8H-ZnS (P63mc): calculated and measured properties

Lattice constant c. Experiment gives 24.96 Å (8H). Calculations give 24.91 Å with r²SCAN, 24.77 Å with GGA-PBEsol, 25.07 Å with HSE and 25.16 Å with GGA-PBE.